| Compound | Symmetry | Case | Functional | E_vac − E_F [eV] |
|---|---|---|---|---|
| ZrFeP | No. 62 | (112)-oriented surface, non-spin-polarized | PBEsol | 4.01 |